crystal	symmetry	method	result
Tl3ICl2	P4/mmm	r2SCAN+rVV10	crystal density 7.41 g cm⁻³; energy above the convex hull of competing phases 20 meV per atom; cohesive energy per atom 2.89 eV/atom
Y2Ta2O7Cl2	C2/m	r²SCAN	crystal density 6.55 g cm⁻³; energy above the convex hull of competing phases 2 meV per atom; cohesive energy per atom 6.87 eV/atom
TiCoGa5	P4/mmm	BEEF-vdW	volume per atom 15.7 Å3/atom
Si: silicon with 2 Na and 1 H added, and 1 Si removed, in charge state −1, structure 4443df	-	PBEsol	energy relative to the initial configuration 0.45 eV